Calculated properties

With r2SCAN, we obtain for F at the Σ3(110) twist GB in bcc Mo (interstitial, 1.19 solute atoms per nm²) a shortest F-Mo distance of 2.08 Å, a Bader charge of the F solute of -0.83 e and an expansion normal to the boundary, relative to the clean one of 0.07 Å.